According to GGA-PBEsol, KLiZn3O4 (Cm) (+1% biaxial strain in the (001) plane) has a hole mass (harmonic mean over directions) of 1.040 m_e, an energy relative to the unstrained cell of 0.848 meV/atom and a mean in-plane stress, positive in tension of 1.205 GPa. According to r²SCAN, Ti$_{3}$RuPt$_{2}$Si$_{3}$ (P3m1) has a volume of 16.9 Å³ per atom. According to GGA-PBEsol, Mg$_{2}$CdSnSe$_{4}$ (Pmmm) has a volume of 22.6 Å³ per atom. At the AM05 level, Mg$_{3}$HfTi$_{2}$Ag$_{6}$ (Cmmm) shows a net moment of 0.14 μB per atom. At the optB86b-vdW level, Cr5Rh (P4/mmm) (remark: doubtful) shows a net moment of 0.45 μB per atom. According to rVV10, CTe2 (Pnma) has a mean electron mass of 0.78 electron masses. At the MACE-MPA-0 (machine-learned potential) level, Ce$_{2}$HfN$_{2}$S$_{2}$ (I4/mmm) shows a volume of 18.0 Å³ per atom. According to HSE, UBi2 (Pnma) has a density of states within about 0.4 eV of the Fermi level of 0.513 states/eV per atom, a spin polarisation near the Fermi level of 27.23 % and a largest spin moment on one atom of 2.548 μB. In the lab, UBi2 (Cu2Sb type, P4/nmm) shows an ordered moment of 2.1 μB (for U, neutron diffraction). At the r²SCAN level, AgNi$_{2}$Sn$_{4}$ (R$\bar{3}$m) shows an energy of formation of -0.12 eV per atom. According to r²SCAN, BaCaMg$_{4}$Bi$_{4}$ (Cmmm) has a volume of 31.2 Å³ per atom. According to HSE, rhombohedral KNbO3 (R3m) (+1.5% shear strain between [11-20] and [1-100]) (remark: doubtful) has a hole mass (harmonic mean over directions) of 1.508 m_e. According to r²SCAN, In3Ga2As5 (C2) (+1.2% biaxial strain in the (100) plane) has an energy relative to the unstrained cell of 2.321 meV/atom and a mean in-plane stress, positive in tension of 1.210 GPa.